Relaxed structures from a DFT study of these cases:
- cleavage on the (101) plane of PdSi (Pnma); MnP-type structure, axes b < a < c
- the (101) surface of PdSi (Pnma); MnP-type structure, axes b < a < c, cut between atomic planes 0.85 Å apart, with Si outermost on both sides

They can include metastable forms, forms that only their symmetry keeps from distorting, and reference structures, such as a clean host or a free molecule. Many lattices were held, and may come from another functional. Learned potentials proposed many of the starting structures, and made any amorphous part.

A slab (16 Pd and 16 Si atoms), relaxed in r2SCAN with the first 8 atoms held:
32
Lattice="3.4543 0 0 0 8.2881 0 0 0 27.4" pbc="T T F"
Si 2.591 2.094 12.089
Si 2.591 5.581 12.687
Pd 0.864 3.839 12.924
Pd 2.591 8.004 12.948
Pd 2.591 2.127 14.525
Pd 0.864 6.25 14.502
Si 0.864 0.385 14.763
Si 0.864 3.872 15.361
Pd 2.591 2.813 6.378
Pd 0.864 6.984 6.402
Si 0.864 1.111 6.469
Si 0.864 4.594 6.959
Si 2.591 6.553 7.914
Si 2.591 1.809 8.54
Pd 0.864 0.116 8.851
Pd 2.591 4.24 8.864
Pd 0.864 2.491 10.404
Pd 2.591 6.659 10.396
Si 0.864 4.915 10.616
Si 0.864 0.117 11.247
Si 2.591 5.849 16.202
Si 2.591 1.051 16.833
Pd 2.591 3.475 17.045
Pd 0.864 7.595 17.054
Pd 0.864 1.726 18.585
Pd 2.591 5.85 18.598
Si 0.864 4.157 18.91
Si 0.864 7.701 19.536
Si 2.591 1.372 20.491
Si 2.591 4.855 20.981
Pd 2.591 7.27 21.047
Pd 0.864 3.153 21.071

A slab (16 Pd and 16 Si atoms), relaxed in r2SCAN with the first 8 atoms held:
32
Lattice="3.4543 0 0 0 8.2881 0 0 0 28.1" pbc="T T F"
Pd 0.864 2.493 12.789
Pd 2.591 6.658 12.812
Si 0.864 4.916 13.05
Si 0.864 0.115 13.648
Si 2.591 2.094 14.502
Si 2.591 5.581 15.1
Pd 0.864 3.839 15.337
Pd 2.591 8.004 15.361
Si 2.591 2.86 6.353
Si 2.591 6.38 6.831
Pd 0.864 4.598 7.101
Pd 2.591 0.521 7.22
Pd 0.864 6.998 8.678
Si 0.864 1.136 8.832
Pd 2.591 2.914 8.786
Si 0.864 4.655 9.505
Si 2.591 6.622 10.372
Si 2.591 1.821 11.012
Pd 0.864 0.093 11.212
Pd 2.591 4.256 11.264
Pd 2.591 2.116 16.938
Pd 0.864 6.241 16.886
Si 0.864 0.388 17.138
Si 0.864 3.875 17.778
Si 2.591 5.842 18.644
Si 2.591 1.073 19.317
Pd 0.864 7.583 19.363
Pd 2.591 3.499 19.472
Pd 0.864 1.688 20.929
Pd 2.591 5.899 21.048
Si 0.864 4.117 21.318
Si 0.864 7.637 21.797

A slab (16 Pd and 16 Si atoms), relaxed in r2SCAN with the first 8 atoms held:
32
Lattice="3.4543 0 0 0 8.2881 0 0 0 28.1" pbc="T T F"
Pd 0.864 2.493 12.789
Pd 2.591 6.659 12.812
Si 0.864 4.916 13.049
Si 0.864 0.115 13.647
Si 2.591 2.094 14.501
Si 2.591 5.582 15.099
Pd 0.864 3.839 15.337
Pd 2.591 8.004 15.36
Si 0.862 2.267 6.615
Si 2.588 6.349 6.841
Pd 0.86 4.661 7.141
Pd 2.589 0.511 7.208
Pd 2.586 2.895 8.708
Pd 0.863 7.017 8.681
Si 0.86 1.124 8.945
Si 0.862 4.653 9.5
Si 2.59 6.617 10.37
Si 2.589 1.833 10.985
Pd 0.862 0.079 11.23
Pd 2.59 4.254 11.245
Pd 2.594 2.13 16.918
Pd 0.866 6.244 16.904
Si 0.867 0.376 17.163
Si 0.866 3.881 17.778
Si 2.594 5.845 18.648
Si 2.596 1.085 19.204
Pd 0.869 7.602 19.44
Pd 2.593 3.48 19.467
Pd 0.867 1.698 20.941
Pd 2.595 5.837 21.007
Si 0.867 4.149 21.308
Si 2.594 8.231 21.534
